DFT results

crystal & space group & functional & shear modulus [GPa] & Young's modulus [GPa] & Poisson ratio (ν) & theoretical density [g/cm³] & bulk modulus B [GPa] & universal anisotropy factor AU \\
\hline
Sr₂HfTiO₆ & Fm-3m, No. 225 & r2SCAN & 110 & 275 & 0.25 & 6.41 & 182 & 0.09 \\
CoRuS₄ & P2₁/c, No. 14 & r2SCAN & 99.3 & 241 & 0.22 & 5.47 & 141 & 0.36 \\
BeCdSi₂P₄ & I-4, No. 82 & r2SCAN & 55.7 & 139 & 0.24 & 3.31 & 90.1 & 0.41 \\
Y₃Rh₂PdSn₃ & P-62m, No. 189 & r2SCAN & 44.7 & 118 & 0.32 & 8.15 & 110 & 1.6 \\